DFT results

Q: What does GGA-PBEsol give for LiBiO3 (space group R3c) (remark: without LO-TO splitting)?
A: The highest zone-center phonon is 613 cm-1.

Q: What does SevenNet-0 (machine-learned potential) give for BaScGeF (space group P4/nmm) (remark: without LO-TO splitting)?
A: The highest zone-center phonon is 247 cm-1.

Task: estimate the MACE-MPA-0 (machine-learned potential) result for MoAg (space group Pm-3m).
Answer: formation energy 0.96 eV/atom

Task: estimate the rev-vdW-DF2 result for SiF4 (space group C2/c).
Answer: computed smallest direct gap 7.861 eV

Task: estimate the PBEsol+DMFT result for Co4ZnSi3 (space group R3) ((0001) biaxial strain, ε = -0.8%).
Answer: computed band gap 0.00 eV

Task: estimate the AM05 result for YFe2GeP (space group I4mm) (-1.2% uniaxial strain parallel to [110]).
Answer: computed band gap 0.00 eV

Task: estimate the r2SCAN+D3(BJ) result for C4Br2F6Te (space group C2/c) (P = 4.5 GPa).
Answer: volume 14.6 Å³/atom

Task: estimate the GGA-PBEsol result for HfPdSb (space group P-62m).
Answer: formation energy -0.60 eV/atom